Simulation summary

When an O vacancy with 2 N in place of 2 O beside it near the interface of amorphous HfO2 on amorphous In3GaZn2O8 (0.5 Å into the amorphous In3GaZn2O8 from interface 1) is calculated with HISS (remark: one site in one model; shallow levels aren't counted; the defect moves or rebonds away from this site; a nearby site is lower; a lower state of another sort isn't counted), the energetically favored charge state with the Fermi level at the top of the valence band of amorphous In₃GaZn₂O₈ is 4 e and the charge state of lowest formation energy at the conduction band minimum of amorphous In₃GaZn₂O₈ is -2 e.